Simulation summary

Ta7Nb2Rh2 (space group P-1)
functional: r2SCAN meta-GGA
average Bader charge of Ta: 0.31 e
average Bader charge of Nb: 0.27 e
average Bader charge of Rh: -1.37 e

AgCu7 (space group Fm-3m, no. 225)
functional: r2SCAN meta-GGA
average Bader charge of Cu: 0.03 e
average Bader charge of Ag: -0.18 e

Cu2Mg3Rh (space group P4/mmm, no. 123)
functional: r2SCAN meta-GGA
average Bader charge of Mg: 1.56 e
average Bader charge of Rh: -1.91 e
average Bader charge of Cu: -1.39 e

B4La2Rh5 (space group Fmmm, no. 69)
functional: r2SCAN meta-GGA
average Bader charge of La: 1.55 e
average Bader charge of Rh: -0.49 e
average Bader charge of B: -0.17 e

AsInLa (space group P4/nmm, no. 129)
functional: r2SCAN+rVV10
average Bader charge of La: 1.61 e
average Bader charge of In: -0.08 e
average Bader charge of As: -1.53 e

LaGd3V4O16 (space group C222)
functional: r2SCAN meta-GGA
average Bader charge of La: 2.25 e
average Bader charge of Gd: 2.26 e
average Bader charge of V: 2.26 e
average Bader charge of O: -1.13 e

Ba2TmReO6 (space group Fm-3m)
functional: r2SCAN meta-GGA
average Bader charge of Ba: 1.58 e
average Bader charge of Tm: 2.15 e
average Bader charge of Re: 2.56 e
average Bader charge of O: -1.31 e

Cr2IrRh (space group Pmm2, no. 25)
functional: r2SCAN meta-GGA
average Bader charge of Cr: 0.90 e
average Bader charge of Rh: -0.73 e
average Bader charge of Ir: -1.06 e